DFT results

[rev-vdW-DF2 on r²SCAN+rVV10 geometries] Rh single atom + V_Se(top) in free-standing 1T-HfSe2 monolayer (remark: the same calculation in r2SCAN+rVV10 missed its lab check; may not be converged): transition-state energy relative to the isolated atom, for passage through the sheet = -4.93 eV, energy at the through-sheet saddle point with respect to an adatom on the defect-free sheet = -0.25 eV
[rev-vdW-DF2 on r²SCAN+rVV10 geometries] one Ir atom on free-standing monolayer 1T-PtSe2 with one Pt vacancy (remark: the same calculation in r2SCAN+rVV10 missed its lab check; the highest hop lies on one face, not in the crossing): transition-state energy relative to the isolated atom, for passage through the sheet = -5.83 eV, energy at the through-sheet saddle point with respect to an adatom on the defect-free sheet = -1.70 eV
[r²SCAN+rVV10] one Ga atom on a perfect, vacancy-free 1T-ZrS2 ML sheet (freestanding) (remark: this method missed its lab check; may not be converged): transition-state energy relative to the isolated atom, for passage through the sheet = 1.86 eV, transition-state energy of through-layer migration, bulk gallium as reference = 4.89 eV
[HSE06-D3(BJ) on r²SCAN+rVV10 geometries] one F atom on free-standing monolayer 1H-MoS2 with O in place of one S of the upper face (remark: r2SCAN+rVV10 missed the one such barrier measured; partly strain, at r2SCAN+rVV10's lattice constant): energy of the penetration transition state with respect to the isolated atom = 2.15 eV, energy relative to ½ F2 (at the transition state for passing through) = 2.91 eV
[HSE06+rVV10 on r²SCAN+rVV10 geometries] single Nb adatom on suspended graphene with a tetravacancy made by removing one C atom and its three neighbours, each of its 6 edge atoms terminated by one H (remark: the same calculation in r2SCAN+rVV10 missed its lab check): transition-state energy relative to the isolated atom, for passage through the sheet = -2.80 eV, energy at the through-sheet saddle point with respect to an adatom on the defect-free sheet = -1.60 eV
[rev-vdW-DF2 on r²SCAN+rVV10 geometries] one Ti atom on free-standing monolayer GaSe with one Se vacancy in the upper face (remark: the same calculation in r2SCAN+rVV10 missed its lab check; may not be converged): transition-state energy relative to the isolated atom, for passage through the sheet = -3.14 eV, energy at the through-sheet saddle point with respect to an adatom on the defect-free sheet = -1.65 eV
[r²SCAN+rVV10] single tungsten adatom on suspended monolayer MoS2 (1H polytype) without defects (remark: this method missed its lab check): transition-state energy relative to the isolated atom, for passage through the sheet = -0.35 eV, transition-state energy of through-layer migration, bulk tungsten as reference = 8.01 eV
[HSE06+rVV10 on r²SCAN+rVV10 geometries] one Ru atom on suspended single-layer 1H-WSe2 containing one W vacancy (remark: the same calculation in r2SCAN+rVV10 missed its lab check; the saddle is unconfirmed): transition-state energy relative to the isolated atom, for passage through the sheet = -4.20 eV, energy at the through-sheet saddle point with respect to an adatom on the defect-free sheet = -2.25 eV